First-principles data

* NbVSe4 [P2/m]: r2SCAN+rVV10 electronic density of states at the Fermi level N(E_F) 0.25 per eV per atom
* PdCu2Ag [Cmmm, no. 65]: r²SCAN electronic density of states at the Fermi level N(E_F) 0.26 per eV per atom
* Ba2CuGa4Ge3 [P-4m2, no. 115]: r²SCAN electronic density of states at the Fermi level N(E_F) 0.35 per eV per atom
* La4Si2Sb [I-42d, no. 122]: r²SCAN electronic density of states at the Fermi level N(E_F) 0.93 per eV per atom
* RbHg2F8 [P-1, no. 2]: r²SCAN electronic density of states at the Fermi level N(E_F) 0.36 per eV per atom
* copper thiochromite [Pnma, no. 62]: r²SCAN electronic density of states at the Fermi level N(E_F) 0.52 per eV per atom
* Sr2Pt4Si2As [I-4m2, no. 119]: r²SCAN electronic density of states at the Fermi level N(E_F) 0.33 per eV per atom
* Hf3Cu4Si4 [Immm, no. 71]: r²SCAN electronic density of states at the Fermi level N(E_F) 0.26 per eV per atom
* Zr3Rh3Zn2 [P63/mcm, no. 193]: r²SCAN electronic density of states at the Fermi level N(E_F) 0.69 per eV per atom
* Hf27P16 [Immm, no. 71]: r²SCAN electronic density of states at the Fermi level N(E_F) 0.41 per eV per atom
* La2AgAu3In4 [P-4m2, no. 115]: r²SCAN electronic density of states at the Fermi level N(E_F) 0.54 per eV per atom
* Cu5Au4Ga [P-1]: r²SCAN electronic density of states at the Fermi level N(E_F) 0.29 per eV per atom